Within DFT-PBE, Pb₂RuNbO₆ in P4/mmm (at 1.5 GPa) is found to have a computed band gap of 0.00 eV.